Simulation summary

| formula | system | theory | remark | thermochemical reaction threshold ΔE(0 K) [eV] |
|---|---|---|---|---|
| gas-phase ion-pair formation e⁻ + Rh(iPr-amd) → Rh⁻ + iPr-amd⁺ (rearranged) + e⁻ | iPr-amd: N,N'-diisopropylacetamidinato | ωB97M-V//ωB97X-D3(BJ) | not checked against measurements; a ground state's spin is unsure; spin-contaminated; an atom's spin-orbit lowering may be too small | 7.66 |
| the gas-phase dissociative ionization e⁻ + GaH2Br → GaH2⁺ + Br + 2 e⁻ | - | ωB97M-V//ωB97X-D3(BJ) | not checked against measurements | 10.85 |
| gas-phase ion-pair formation e⁻ + Al(OiPr)2 → Al(OiPr)⁺ + OiPr⁻ + e⁻ | - | ωB97M-V//ωB97X-D3(BJ) | not checked against measurements | 9.52 |
| gas-phase ion-pair formation e⁻ + HMe-amd → Me-amd⁺ (rearranged) + H⁻ + e⁻ | parent molecule: N,N'-dimethylacetamidine | B2GP-PLYP-D3(BJ)//ωB97X-D3(BJ) | not checked against measurements | 11.64 |
| dissociative electron capture by gaseous AlH₂(CF₃) to give AlH(CF₃) + H⁻ | - | r2SCAN-D4//ωB97X-D3(BJ) | not checked against measurements | 2.72 |
| the gas-phase dissociative ionization e⁻ + RuCpCl → RuCl + Cp⁺ + 2 e⁻ | - | CCSD(T)//ωB97X-D3(BJ) | not checked against measurements; a large triples correction | 13.24 |
| reaction GeCl₃Br(g) + e⁻ → GeCl₂Br⁻(g) + Cl(g) | - | B2GP-PLYP-D3(BJ)//ωB97X-D3(BJ) | not checked against measurements | -0.09 |
| dissociative ionization of gaseous C₄H₂ into CHCCC + H⁺ + 2 e⁻ by electron impact | parent molecule: butadiyne | r2SCAN-D4//ωB97X-D3(BJ) | - | 18.99 |
| the gas-phase dissociative ionization e⁻ + AlMe3(NH3) → AlMe3 + NH3⁺ + 2 e⁻ | - | PBE0-D3(BJ)//ωB97X-D3(BJ) | not checked against measurements | 11.00 |
| gas-phase DI channel e⁻ + IrCl₂Br → 2e⁻ + IrClBr⁺ + Cl | - | r2SCAN-D4//ωB97X-D3(BJ) | not checked against measurements; a ground state's spin is unsure | 12.32 |
| gas-phase ion-pair formation e⁻ + Al(SiMe3)Cl → AlCl⁻ + SiMe3⁺ + e⁻ | - | r2SCAN-D4//ωB97X-D3(BJ) | not checked against measurements | 7.20 |
| the gas-phase dissociative ionization e⁻ + TaCl2(OMe) → TaCl(OMe) + Cl⁺ + 2 e⁻ | - | CCSD(T)//ωB97X-D3(BJ) | not checked against measurements; a ground state's spin is unsure | 17.59 |